Computed values

1. ReGa in P213: r²SCAN+SOC ΔE_f 0.16 eV atom⁻¹
2. Cd4Mg2Se3STe2 in C2: r²SCAN ΔE_f -0.90 eV atom⁻¹
3. ScAl2Si2 in P-3m1: vdW-DF-cx (remark: doubtful: it includes the strain energy of another functional's geometry) ΔE_f -0.33 eV atom⁻¹
4. AlSeI in C2/m: r²SCAN+D3(BJ) ΔE_f -1.01 eV atom⁻¹
5. Sn3SiGe in R3m: PBEsol+D3 (remark: doubtful: it includes the strain energy of another functional's geometry) ΔE_f 0.09 eV atom⁻¹
6. NiAsSe in Pmn21: r²SCAN+rVV10 ΔE_f -0.34 eV atom⁻¹
7. PbMg4S3Se2 in C2/m: r²SCAN ΔE_f -1.36 eV atom⁻¹
8. Rb2Sb2STeSe2 in P1: r²SCAN+D3(BJ) (remark: doubtful: it includes the strain energy of another functional's geometry) ΔE_f -0.76 eV atom⁻¹
9. Cs2AlVTe4 in C2: HSE ΔE_f -0.98 eV atom⁻¹
10. Cu6ZnGe in P-6m2: r²SCAN+SOC ΔE_f -0.03 eV atom⁻¹
11. SiGe3C6 in Cm: vdW-DF-cx (remark: doubtful: it includes the strain energy of another functional's geometry) ΔE_f 0.83 eV atom⁻¹
12. B4P2AsSb in Amm2: PET-OMat-S (machine-learned potential) ΔE_f -0.01 eV atom⁻¹
13. HfTiGeSi3 in C2: r²SCAN ΔE_f -0.44 eV atom⁻¹
14. Hg3Te2Cl2 in I213: mBEEF ΔE_f -0.54 eV atom⁻¹
15. C40 vanadium disilicide in P6222: AM05 ΔE_f -0.66 eV atom⁻¹ [measured: formation enthalpy -122.2 kJ/mol, or -0.4222 eV/atom (hexagonal, 298 K)]
16. MgPd2Ga in Fm-3m: PET-OMAD-S (machine-learned potential) ΔE_f -0.72 eV atom⁻¹
17. RbGaGeCl6 in P312: LDA ΔE_f -1.36 eV atom⁻¹
18. HfTiCu in P4/nmm: optB88-vdW (remark: doubtful: it includes the strain energy of another functional's geometry) ΔE_f -0.14 eV atom⁻¹
19. Ca2AuZn2 in Immm: PET-OMat-S (machine-learned potential) ΔE_f -0.48 eV atom⁻¹
20. VPt2Ag in P4/mmm: LDA ΔE_f -0.38 eV atom⁻¹
21. Ba2SrMn2O8 in R-3m: r²SCAN ΔE_f -2.55 eV atom⁻¹
22. SrAuSi in P-6m2: r²SCAN ΔE_f -0.71 eV atom⁻¹
23. HfTiPd2W2 in Imm2: PET-OMat-S (machine-learned potential) ΔE_f -0.06 eV atom⁻¹
24. Ga3BN3As in P3m1: r²SCAN ΔE_f -0.48 eV atom⁻¹